layered hexagonal (held flat) AlN with Mg on 16.7% of the cation sites and Zr on 16.7% of the cation sites, clamped to the wurtzite phase's (0001) plane at +3% biaxial strain, one quasi-random Al32Mg8Zr8N48 cell | r²SCAN (remark: not checked against measurements) | a-axis lattice constant: 3.344 Å | lattice parameter c: 4.409 Å
uncovered (111) face of palladium, Hf atom (bonded to 4 Cl, and to 3 Pd of the surface) of intact adsorbed HfCl4, θ = 0.95 nm⁻² | RPBE ΔSCF on r2SCAN+rVV10 geometries (remark: not checked against measurements; less sure for a transition metal in a compound) | XPS chemical shift of Hf 4f7/2 vs. Hf bonded to 4 Cl in HfCl$_4$(g) (adsorbate-free surface work function added): -3.25 eV
subsurface interstitial P under the Si-terminated TaSi2(10-12) surface, 1.0 P atoms/nm², most stable site 2.15 to 4.3 Å deep | BEEF-vdW on rescaled rev-vdW-DF2 geometries (remark: the same calculation in rev-vdW-DF2 missed its lab check on pure metals; metastable, as a structure with a displaced host atom lies over 1 eV lower) | ΔE$_{abs}$ for PH$_3$(g) → P(abs) + 3/2 H$_2$(g) (negative if exothermic): 3.80 eV | energy relative to adsorbed P: 5.18 eV
β-Si$_3$N$_4$(0001) with NH$_2$ and NH coverages of 6.0 and 6.0 nm⁻², band of the twist of CH2 bonded to C and Ru (mixed with the rock of CH2 bonded to C and Ru; the higher in wavenumber of 2 such; one mode per cell) at the reacting site after the step Ru(dmbd)(CO)3 → Ru(dmbd)(CO)2* + CO (dmbd = 2,3-dimethylbutadiene), 1.5 nm² surface cell | r2SCAN+rVV10 (remark: such values missed their lab check in r2SCAN+rVV10; the product may have lower forms) | harmonic frequency: 841 cm^-1 | harmonic wavenumber with deuterium substituted for hydrogen: 620 cm^-1
GaN(10$\bar{1}$0) surface with one NH$_2$ bonded to each topmost Ga atom and one H to each topmost N atom, reaction N-H* + TiCl4 → N-TiCl3* + HCl (first ligand exchange), cell area 0.99 nm² | r2SCAN+rVV10 | new Ti-N bond length in the product: 1.80 Å
electron-impact fragmentation of MoO$_2$Cl$_2$(AsH$_3$) gas into the cation MoOCl$_2$(AsH$_3$)⁺ and the atomic anion O⁻ | CCSD(T)//ωB97X-D3(BJ) (remark: not checked against measurements; some of this molecule's thresholds have a large triples correction) | thermodynamic threshold energy at 0 K: 11.78 eV
amorphous indium gallium zinc oxide with an atomic ratio of In:Ga:Zn = 1:3:6, O atom (neighbours Ga at 1.86 Å (which has 4 O), Ga at 1.89 Å (4 O), In at 2.17 Å (7 O); 3.36 Å from the defect) at an O vacancy (charge +2; the missing O was bonded to 1 Ga and 2 Zn; nearest metals Zn at 2.3 Å, Zn at 2.4 Å, Zn at 2.9 Å, Ga at 3.0 Å and Ga at 3.1 Å) | r²SCAN (remark: not checked against measurements; a learned potential made the glass; includes a lasting rearrangement of the glass; without the cell's charged background, about 0.2 eV higher per unit of positive charge; with the core hole its sign may differ) | initial-state ΔBE(O 1s) vs. the O mean in the defect-free film: 0.56 eV | O 1s binding energy shift in the initial-state approximation, relative to the same atom without the defect: 0.90 eV
alpha-cristobalite SiO$_2$ (101) surface carrying 4.9 × 10¹⁴ single silanols/cm², those unreacted O-H bonds that were held in place (4 per cell) around the step O-HfCl3* + iPrOH → O-HfCl2(OiPr)* + HCl (earlier: HfCl4 binds at O-H and loses Cl as HCl), 1.6 nm² surface cell | finite-field PBEsol (remark: not checked against measurements; another conformer than in r2SCAN+rVV10; the product may have lower forms; each bond is taken as a local mode) | total IR intensity of their stretching modes after the reaction step (electric field normal to the surface): 198 km/mol